Simulation summary

compound	case	functional	remark	deformation energy of the surface [eV]	deformation energy of the adsorbate [eV]	interaction energy of the deformed adsorbate and surface [eV]	nonlocal dispersion term of the adsorption energy [eV]	zero-point energy change on adsorption [eV]	highest harmonic wavenumber of the adsorbate [cm-1]
SiH₂Cl₂/Si₀.₅Ge₀.₅(100) with OH bonded to the dimer Si and H bonded to the dimer Ge, alternating from side to side along the row	associative (non-dissociative) adsorption at 0.82 nm⁻²	r2SCAN+rVV10	one random arrangement of the alloy	0.06	0.07	-0.64	-0.25	0.03	2311